Simulation summary

formula  space group  case  theory  result  experiment
cubic Mn₃Ge  Pm3̄n, cubic  in the Mo₃Ge lattice  r2SCAN  average DOS within approximately ±0.2 eV of the Fermi level 0.545 states/eV per atom; electron spin polarization in an energy window around EF -49.80 %; Hill shear modulus 45.62 GPa; E_VRH 115.5 GPa; C11 189.1 GPa; C12 28.76 GPa  -
cubic palladium difluoride  Fm3̄m, cubic  -  r2SCAN  formation energy from the elements -1.01 eV atom⁻¹  PdF2 (phase not stated): formation enthalpy = -112 kcal/mol (298 K)